First-principles data

CoBr2Cl (space group Cmcm); hybrid DFT (HSE06) (remark: doubtful: it includes the strain energy of another functional's geometry); mixing energy relative to CoCl₃ and CoBr₃ in the P63/mcm structure: -0.986 meV atom⁻¹